First-principles data

| Formula | Symmetry | Method | E_form [eV/atom] |
|---|---|---|---|
| Nb3Te2 | I4/mmm | vdW-DF-cx | -0.35 |
| ScHf2Sn | Cmcm | DFT-r2SCAN | -0.30 |